ordered Pd3Se0.5S0.5 (C2/m) (superlattice with a 2 + 2 repeat) was studied in HSE, where its density of states within about 0.4 eV of the Fermi energy equals 0.287 states/eV per atom.

Mn4BC (P4/mcc) (superlattice with a 1 + 1 repeat) was studied in GGA-PBEsol, where its density of states within about 0.4 eV of the Fermi energy equals 1.118 states/eV per atom.

Within GGA-PBEsol, CrIrCo (P21/m) is found to have a density of states within about 0.4 eV of the Fermi energy of 1.018 states/eV per atom.

Within r²SCAN, ordered YSi0.5Ge0.5 (C2/m) (superlattice with a 2 + 2 repeat) is found to have a density of states within about 0.4 eV of the Fermi energy of 0.469 states/eV per atom.

Within DFT-LDA, ordered Ta0.5Nb0.5S2 (R3m) (superlattice with a 1 + 1 repeat) is found to have a density of states within about 0.4 eV of the Fermi energy of 0.534 states/eV per atom, a G_VRH of 42.39 GPa, an E_Hill of 102.6 GPa, a C11 of 202.4 GPa, a C12 of 50.53 GPa and a C13 of 11.33 GPa.

Pt5Sn (Cmmm) was studied in MVS, where its density of states within about 0.4 eV of the Fermi energy equals 0.705 states/eV per atom.

Sr2Fe2Bi2N (C2/m) was studied in GGA-PBEsol (remark: not the ground state), where its density of states within about 0.4 eV of the Fermi energy equals 0.715 states/eV per atom, its spin polarisation in the vicinity of the Fermi level equals -5.29 % and its maximum spin magnetic moment on a single atom equals 0.506 Bohr magnetons.

Within SCAN+rVV10, Sb3TeS (P2/m) (superlattice with a 1 + 1 repeat) is found to have a density of states within about 0.4 eV of the Fermi energy of 0.414 states/eV per atom.

CrRuFeGa (F-43m) was studied in DFT-LDA, where its density of states within about 0.4 eV of the Fermi energy equals 0.964 states/eV per atom, its spin polarisation in the vicinity of the Fermi level equals 58.88 % and its maximum spin magnetic moment on a single atom equals 1.079 Bohr magnetons.

rhombohedral Bi (R-3m) was studied in DFT-LDA, where its density of states within about 0.4 eV of the Fermi energy equals 0.224 states/eV per atom.

Within DFT-LDA, WPt (Pmma) is found to have a density of states within about 0.4 eV of the Fermi energy of 0.627 states/eV per atom.

Within r²SCAN, NbCo4Cu (F-43m) is found to have a density of states within about 0.4 eV of the Fermi energy of 0.971 states/eV per atom, a spin polarisation in the vicinity of the Fermi level of -49.56 % and a maximum spin magnetic moment on a single atom of 1.627 Bohr magnetons.

TiNbC (P-3m1) (superlattice with a 4 + 4 repeat) was studied in PBEsol+D3(BJ)-ATM, where its density of states within about 0.4 eV of the Fermi energy equals 0.725 states/eV per atom.

Within r²SCAN, Sc4Ag2MgCu (C2/m) (superlattice with a 2 + 2 repeat) is found to have a density of states within about 0.4 eV of the Fermi energy of 0.798 states/eV per atom.

Within r²SCAN, Ti4In (Immm) is found to have a density of states within about 0.4 eV of the Fermi energy of 1.142 states/eV per atom.

rock-salt ZrC (Fm-3m) was studied in r²SCAN, where its density of states within about 0.4 eV of the Fermi energy equals 0.144 states/eV per atom, its G_VRH equals 173.2 GPa, its E_Hill equals 415.5 GPa, its C11 equals 476.2 GPa, its C12 equals 107.9 GPa and its C44 equals 166.2 GPa. Experiment gives it a shear modulus of 163.5 GPa (isotropic average), a Young's modulus of 400 GPa (298 K), a C11 of 472 GPa (single crystal, 298 K, carbon-deficient, ZrC0.89 to ZrC0.94), a C12 of 100 GPa (rock salt (B1)) and a C44 of 159.3 GPa (single crystal, 298 K, carbon-deficient, ZrC0.89 to ZrC0.94).

Within optB86b-vdW, CaNi2GeSi (P4/nmm) is found to have a density of states within about 0.4 eV of the Fermi energy of 0.569 states/eV per atom.

ordered Hf0.5Zr0.5B2 (P6/mmm) (superlattice with a 2 + 2 repeat) was studied in MS2, where its density of states within about 0.4 eV of the Fermi energy equals 0.096 states/eV per atom.

ordered Hf0.5Ti0.5Ge2 (Amm2) was studied in GGA-PBEsol, where its density of states within about 0.4 eV of the Fermi energy equals 0.355 states/eV per atom.

Within DFT-LDA, Cr2C (I4/mcm) is found to have a density of states within about 0.4 eV of the Fermi energy of 0.897 states/eV per atom.

Ti2Ir2SiGe (P-6m2) was studied in WC, where its density of states within about 0.4 eV of the Fermi energy equals 0.667 states/eV per atom.

MgCu2-type ScAl2 was studied in WC, where its density of states within about 0.4 eV of the Fermi energy equals 0.569 states/eV per atom.

Mg4Ta2Pd3Pt3 (P4/mmm) (1 + 1 superlattice) was studied in TM, where its density of states within about 0.4 eV of the Fermi energy equals 0.449 states/eV per atom.

AgNi (Cmmm) was studied in EV93, where its density of states within about 0.4 eV of the Fermi energy equals 1.046 states/eV per atom, its spin polarisation in the vicinity of the Fermi level equals -50.87 % and its maximum spin magnetic moment on a single atom equals 0.484 Bohr magnetons.

YNi2In (Pmma) was studied in LDA+U, where its density of states within about 0.4 eV of the Fermi energy equals 0.679 states/eV per atom.

Within r²SCAN, Nb4Cr2IrRh (P4/mmm) (superlattice with a 2 + 2 repeat) is found to have a density of states within about 0.4 eV of the Fermi energy of 0.735 states/eV per atom.

Within GGA-PBEsol, NiAs-type TiSe is found to have a density of states within about 0.4 eV of the Fermi energy of 0.606 states/eV per atom.

Within SCAN, Ni6SnSb (P-6m2) (superlattice with a 1 + 1 repeat) is found to have a density of states within about 0.4 eV of the Fermi energy of 0.763 states/eV per atom.

TiCrMo2C2N2 (P3m1) (superlattice with a 1 + 1 repeat) was studied in GGA-PBEsol, where its density of states within about 0.4 eV of the Fermi energy equals 0.444 states/eV per atom, its spin polarisation in the vicinity of the Fermi level equals -3.07 % and its maximum spin magnetic moment on a single atom equals 0.332 Bohr magnetons.

B82-Zr2Al (P63/mmc) was studied in r²SCAN, where its density of states within about 0.4 eV of the Fermi energy equals 0.872 states/eV per atom.

Within optB86b-vdW, Cd2HfAlPd4 (P4/nmm) (superlattice with a 2 + 2 repeat) is found to have a density of states within about 0.4 eV of the Fermi energy of 0.471 states/eV per atom.

Within rMS-RPBEl, VFePt2 (P4/mmm) (remark: doubtful) is found to have a density of states within about 0.4 eV of the Fermi energy of 0.602 states/eV per atom, a spin polarisation in the vicinity of the Fermi level of -72.22 % and a maximum spin magnetic moment on a single atom of 2.777 Bohr magnetons.